crystal, symmetry, method, remark, result, expt.
Ag4InGa2, "Cmmm, #65", r2SCAN meta-GGA, -, plasma frequency 7.00 eV; rms Fermi velocity 10.5 ×10⁵ m/s; resistivity times mean free path 11.0 ×10⁻¹⁶ Ω m²; lowest plasma frequency 6.61 eV; highest plasma frequency 7.46 eV; resistivity times mean free path along best axis 9.59 ×10⁻¹⁶ Ω m², -
AuNpCl6, P-1, r2SCAN+rVV10, -, volume 27.4 Å³ per atom, -
V2Mo3Cr4, P-3m1, r2SCAN meta-GGA, -, formation energy 0.06 eV per atom, -
Co2Ti3Sb(PO4)6, "P1, #1", r2SCAN+U, -, field gradient Vzz (Sb) -1.96 ×10²¹ V/m²; field gradient's asymmetry (Sb) 0.73; quadrupole coupling size (Sb) 25.7 MHz; highest NQR line (Sb) 7.12 MHz, -
Pd5Sn, "Cmme, #67", r2SCAN meta-GGA, -, unscreened plasma energy of free electrons 3.81 eV; least unscreened plasma energy over polarisations 3.70 eV; plasmonic quality −ε1/ε2 at 633 nm 0.53; sunlight absorbed by an opaque piece 33 %; daylight through a 10 nm film 25 %; width of hyperbolic range 0.00 eV, -
UCoSn, P-62m, r2SCAN meta-GGA, "metallic, and in good metals electrons carry most of the heat", bulk over shear modulus 1.90; longitudinal sound speed 3.97 km/s; transverse sound speed 2.21 km/s; mean sound speed 2.46 km/s; Debye temperature 271 K; minimum lattice thermal conductivity 0.64 W/(m K), Debye temperature 194 K (Fe2P type)
PtGaSb, "F-43m, #216", r2SCAN meta-GGA, -, mean Bader basin volume (Pt) 23.4 Å³; mean Bader basin volume (Ga) 15.4 Å³; mean Bader basin volume (Sb) 22.5 Å³, -
Nb4Mo2Ga3C3, "C2/c, #15", r2SCAN meta-GGA, -, formation energy -0.46 eV per atom, -
NiScGaO4, "Imma, #74", r2SCAN+U, -, shear modulus 84.5 GPa; Young's modulus 221 GPa; Poisson ratio 0.31; density 5.20 g/cm³; hydrostatic bulk modulus 194 GPa; universal anisotropy index 0.17, -
Li3Ni2OsO6, "C2/m, #12", r2SCAN+U shifted to the HSE06 gap, -, refractive index at long wavelengths 2.16; electronic permittivity 4.66; refractive index at 589 nm 2.27; birefringence at long wavelengths 0.167; birefringence at 589 nm 0.209; onset of direct absorption at 1 per μm 2.71 eV, -
SrFe2Cl8, C2/c, r2SCAN+U+rVV10, -, net magnetic moment 0.00 μB per atom, -
Sc4Mg3Pd, "P4/mmm, #123", r2SCAN meta-GGA, -, "electrons per atom (filled shells, Sc 3d) 2.0; band centre from the Fermi level (filled shells, Sc 3d) -1.17 eV; electrons per atom (filled shells, Pd 4d) 9.3; band centre from the Fermi level (filled shells, Pd 4d) -3.58 eV", -
C3H14FInN2O6P2, P-1, r2SCAN+rVV10, -, mean Bader basin volume (N) 12.7 Å³; mean Bader basin volume (H) 5.0 Å³; mean Bader basin volume (In) 11.3 Å³; mean Bader basin volume (C) 8.2 Å³; mean Bader basin volume (P) 3.7 Å³; mean Bader basin volume (O) 16.8 Å³, -
AgTe2, Pnnm, r2SCAN+rVV10, -, calculated band gap 0.00 eV, -
IrSbS, "Pca21, #29", HSE06 hybrid DFT, -, calculated least direct gap 2.34 eV; calculated band gap with spin-orbit coupling 1.80 eV; calculated least direct gap with spin-orbit coupling 2.26 eV, -
Na3NbS4, Fdd2, r2SCAN meta-GGA, -, volume 23.9 Å³ per atom, -